First-principles data

formula & symmetry & case & method & HSE06 ionisation potential (IP) for the lowest-energy facet [eV] & depth of the HSE06 conduction band minimum below the vacuum level [eV] \\
\hline
Cd1 Hg2 S4 Zn1 & I-42m & (001)-oriented surface & HSE06, as a correction to r2SCAN+rVV10 & 6.03 & 4.57 \\